DFT results

| Formula | Space group | Case | Theory | Remark | Result |
|---|---|---|---|---|---|
| LaSmMn2Ga2 | P4mm | 1 + 1 superlattice | SevenNet-l3i5 (machine-learned potential) | - | Hill shear modulus 14.52 GPa; polycrystalline Young's modulus (Hill) 39.26 GPa; highest Γ-point phonon frequency of the simulation cell 203.3 cm⁻¹; Poisson's ratio (Hill) 0.352; polycrystalline longitudinal elastic wave velocity v$_l$ 3.062 km/s; v$_t$ (polycrystal) 1.463 km/s |
| WPt$_2$Co | Ama2 | - | SevenNet-0 (machine-learned potential) | - | Hill shear modulus 55.80 GPa; polycrystalline Young's modulus (Hill) 155.9 GPa; highest Γ-point phonon frequency of the simulation cell 182.5 cm⁻¹; Poisson's ratio (Hill) 0.397; polycrystalline longitudinal elastic wave velocity v$_l$ 4.249 km/s; v$_t$ (polycrystal) 1.755 km/s |
| tetragonal Co1 Mn2 Rh1 Zn4 | P4/mmm, tetragonal | (1,1) superlattice | PBEsol | - | density 8.647 g/cm^3; avg. NN distance r$_{NN}$ 2.601 Å; lattice parameter along the a axis 3.708 Å; c lattice constant 7.446 Å; avg. distance from Co to its 12 NNs 2.604 Å; avg. distance from Rh to its 12 NNs 2.648 Å |
| Rb$_2$ZrI$_3$Br$_3$ | R$\bar{3}$m | 2:2 superlattice | r2SCAN | doubtful | average electron effective mass 1.44 mₑ |
| PtAuNiGa | P4/mmm | 2:2 superlattice | HSE03 | doubtful | density of electronic states g(E) within roughly 0.4 eV on either side of the Fermi level 0.471 states/eV per atom |
| Mo$_2$IrCo | P4/mmm | - | r2SCAN | - | volume per atom 13.8 Å³ per atom |
| TaNbPd | P4/mbm | 1 + 1 superlattice | LDA | - | volume per atom 16.7 Å³ per atom |
| LuScCu$_2$Si$_2$ | P$\bar{6}$m2 | 2:2 superlattice | r2SCAN | - | volume per atom 16.6 Å³ per atom |